LaZn2 (space group P6/mmm) (+0.75% shear strain between [1-100] and [0001]) was studied in PET-OMat-S (machine-learned potential) (remark: without LO-TO splitting), where its highest-frequency Γ mode without LO–TO splitting equals 159 cm⁻¹.